First-principles data

compound	space group	theory	reflectivity (450 nm) [%]	reflectivity (550 nm) [%]	reflectivity (633 nm) [%]	reflectivity (650 nm) [%]
Ru5Al4Si	P4/mmm	r2SCAN	36	24	34	44